With r2SCAN+rVV10//rev-vdW-DF2, we obtain for AlCl3(ads) → AlCl2(ads) + Cl(ads) on RuAl(110) with mixed Al/Ru termination (remark: this method puts whole depositions too far uphill; the slab's lower magnetic state isn't used) a ΔEr (each adsorbed species calculated separately) of 0.04 eV.
Calculations on the reaction Ir(MeCp)(cod)* + O* → Ir(cyclo[C(CH2)CHCHCHCH])(cod)* + OH* on Ir(100) (cod: 1,5-cyclooctadiene) with optB88-vdW//rev-vdW-DF2 (remark: the same calculation in rev-vdW-DF2 missed its lab check) yield an activation barrier with respect to the separately adsorbed reactants of 0.41 eV.
Calculations on an H on metal at an O vacancy holding one H (charge +1) in amorphous oxide of In and Ga in the atomic ratio 1:1 with LAK on r2SCAN geometries (remark: such values missed their lab check, which had only other elements; a learned potential made the glass; some sites aren't minima in HSE06; some sites include a lasting rearrangement of the glass) yield a magnitude of the ²H NQCC C_Q, 24-site average of 0.068 MHz, a lowest absolute value of C_Q(²H) across 24 sites of 0.040 MHz, a max. absolute ²H QCC (C_Q, 24 sites) of 0.101 MHz, a 1σ spread in the magnitude of C_Q(²H) across 24 sites of 0.017 MHz, a mean magnitude of the nuclear quadrupole coupling constant C_Q of ²H over the 3 sites bonded to 2 Ga of 0.067 MHz and a mean magnitude of the nuclear quadrupole coupling constant C_Q of ²H over the 5 sites bonded to 2 In of 0.058 MHz.
With DFT (r2SCAN), we obtain for a C-for-O substitution (C_O) in HfZrO4 (Pc, #7) (2Hf+2Zr-coordinated O site (mean 2.19 Å), net spin polarization 1 μB in the +3 charge state and 0 μB in the +2 charge state) (remark: it has rearranged away from the named sites; the host also self-traps holes; such values missed their lab check) a PL band width W(0 K) for hole capture by the +2 state of 0.50 eV.
Calculations on a Zn atom (bonded to 4 O; 3.42 Å from the defect) at interstitial H (charge -1; as a hydroxyl; nearest metals Zn at 2.3 Å, In at 2.5 Å, In at 2.7 Å, In at 2.8 Å and In at 2.9 Å) in amorphous In-Zn oxide (In:Zn = 2:1) with DFT (r2SCAN) (remark: such values missed their lab check; a learned potential made the glass; it may ionize in a larger cell; metals trap two of the electrons, and in HSE06 such forms are almost never as stable as charge +1) yield an electric quadrupole interaction constant C_Q(⁶⁷Zn) of 24.8 MHz and an electric-field-gradient (EFG) asymmetry η of 0.59.
With DD-PBE0 on HSE06 geometries, we obtain for a C-for-O substitution complexed with a Si-for-Hf substitution (C_O–Si_Hf) in monoclinic HfO2 (P2_1/c, #14) (charge -1, spin 1/2, on the O site with 4 Hf at a mean 2.20 Å, about C1 symmetry, nucleus: Hf with 6 O at 2.05 to 2.30 Å and 1 C at 2.51 Å, 2.51 Å from the atom with the most spin) (remark: this charge is never the stable one; the isotropic part lacks core polarization) an isotropic component of the ¹⁷⁷Hf hyperfine tensor of 21.5 MHz and an axial part (A∥ − A_iso)/2 of the ¹⁷⁷Hf hyperfine tensor of 2.76 MHz.
Calculations on hexagonal Al0.75Sc0.25N (layered, basal planes fixed flat) with site occupancies of 4.17% Hf (cation) and 4.17% C (anion) (relaxed lattice parameters and positions (zero stress), one Al34Sc12Hf2C2N46 SQS, no configurational averaging) with DFT (LDA) (remark: not checked against measurements) yield a unit-cell parameter a of 3.392 angstrom and a lattice constant c of 4.257 angstrom.
With transition-state theory on r2SCAN+rVV10 with PBEsol's prefactor, we obtain for a single Ru adatom on Rh(111) with both in-plane lattice constants reduced by 3% (remark: not checked against measurements; the slab's magnetism may be an artefact) a hopping rate per path in the easiest direction at 25 °C of 1.9e+10 s⁻¹ and a hopping rate per path in the easiest direction at 100 °C of 4.8e+10 s⁻¹.
Calculations on a C atom (in C4H12InN2; bonded to 3 H and N; C-N 1.44 Å; one of 2 alike) of the adsorbed product of the step O-H* + In(NMe2)3 → O-In(NMe2)2* + HNMe2 on hydroxylated wurtzite ZnO(0001) surface with 5.6 OH per nm² in bridge sites (areal coverage of 0.92 per square nanometer) with r2SCAN on r2SCAN+rVV10 geometries (remark: the slab has an unscreened polarization field; the product may have lower forms) yield a Bader charge on C in the ground state of 0.43 e, a Bader charge on C in the core-hole state, including the charge of the hole of -0.73 e, a ΔN_Bader of the adsorbate (core-hole state minus ground state, overestimates charge transfer) of 0.17 and a spread of initial-state C 1s binding-energy shifts over like sites (maximum minus minimum) of 0.06 eV.
With DFT (r2SCAN), we obtain for substitutional Bi complexed with interstitial Si (Bi_Si–Si_i) in Si (M_tot = 0 μ_B at q = +1, M_tot = 1 μ_B at q = 0, metastable state at q = +1) (remark: it has rearranged away from the named sites; such barriers missed their lab check, and real ones can be far lower) a classical hole capture barrier at charge 0 from the configuration coordinate diagram of 0.03 eV and a ΔEb for h⁺ capture (Marcus), initial charge state 0 of 0.02 eV.
With DFT (r2SCAN), we obtain for a Ga atom (neighbours O at 1.82 and 1.83 Å; H at 1.72 Å; nearest metal In at 3.02 Å; 1.72 Å from the defect) with the most spin in its sphere at an O vacancy holding one H (charge 0; as H on metal; the missing O was bonded to 3 In; nearest metals Ga at 2.0 Å, In at 2.3 Å, In at 2.3 Å, In at 2.6 Å and In at 3.7 Å) in a-InGaZnO (In:Ga:Zn = 4:1:1) (remark: not checked against measurements; a learned potential made the glass; the structure isn't a minimum in HSE06; it may ionize in a larger cell; this method's Ga and In couplings were 30 to 70% too small in two measured radicals; the isotropic part lacks core polarization; this form is never the stable one in HSE06) a ⁶⁹Ga isotropic hyperfine coupling constant of 2039 MHz, a smallest-magnitude principal value of the ⁶⁹Ga hyperfine tensor of 1964 MHz, an intermediate-magnitude principal value of the ⁶⁹Ga hyperfine tensor of 1970 MHz and a largest-magnitude principal value of the ⁶⁹Ga hyperfine tensor of 2183 MHz.
With LAK on r2SCAN geometries, we obtain for an O atom (bonded to 3 In and 1 Zn; 3.36 Å from the defect) at an O vacancy with one H 2.3 Å away (charge -1; as H on metal; the missing O was bonded to 1 In and 3 Zn; the metals nearest to the vacant site are In at 1.5 Å, Zn at 1.7 Å, Zn at 1.9 Å, Zn at 2.4 Å and Zn at 3.4 Å) in amorphous In-Zn oxide (In:Zn = 1:1) (remark: such values missed their lab check; a learned potential made the glass; it may ionize in a larger cell; metals trap two of the electrons, and in HSE06 such forms are almost never as stable as charge +1) a ¹⁷O C_Q of -1.53 MHz.
Calculations on an O atom (bonded to 2 In and 2 Ga; 3.48 Å from the defect) at interstitial H (charge -1; as a hydroxyl; nearest metals Ga at 2.5 Å, Ga at 2.5 Å, Ga at 2.8 Å, In at 2.8 Å and In at 3.0 Å) in amorphous In-Ga-Zn oxide (In:Ga:Zn = 1:2:1) with LAK on r2SCAN geometries (remark: such values missed their lab check; a learned potential made the glass; it may ionize in a larger cell; metals trap two of the electrons, and in HSE06 such forms are almost never as stable as charge +1; includes a lasting rearrangement of the glass) yield a ¹⁷O C_Q of 1.04 MHz.
With r2SCAN on r2SCAN+rVV10 geometries, we obtain for a surface O atom (bonded to 3 Zr, and to Mo of the adsorbate; 0.7 Å below the adsorbate-free surface's top heavy atom) beside intact adsorbed MoOCl4 on surface-hydroxylated m-ZrO2(-111) (4.5 OH_br/nm²) (areal coverage of 0.75 per square nanometer) (remark: a bond of the surface opens) a Bader charge on O in the ground state of -1.24 e and a Bader charge on O in the core-hole state, including the charge of the hole of -0.81 e.
With hybrid DFT (HSE06), we obtain for a Ti-for-Mg substitution complexed with an O vacancy defect (Ti_Mg–v_O) in MgO (charge +1, spin 1/2, about C2v symmetry, nucleus: O with 6 Mg at 2.07 to 2.11 Å, 4.67 Å from the atom with the most spin, mean of 2 alike) an isotropic ¹⁷O hyperfine constant A_iso of 2.51 MHz, an anisotropic part b of the ¹⁷O hyperfine interaction (A∥ = a_iso + 2b) of 0.22 MHz, a ¹⁷O nuclear quadrupole coupling e²Qq/h of -0.28 MHz, an EFG asymmetry (Vxx − Vyy)/Vzz of 0.31, an atomic spin population (Voronoi partitioning) of -0.002 electrons and an integrated p spin density inside the atomic PAW sphere of -0.001 electrons.
Calculations on N on O's site in amorphous In-Ga-Zn oxide (In:Ga:Zn = 2:3:1) (at an O site originally bonded to Ga at 1.98 Å, In at 2.14 Å, In at 2.20 Å, In at 2.28 Å, Fermi level at the conduction band minimum, against ½N2 and ½O2) with DD-PBE0 (remark: a learned potential made the glass; not checked against measurements, and a related check on crystals missed; one site in one model) yield a defect formation energy, q = +1 of 5.05 eV.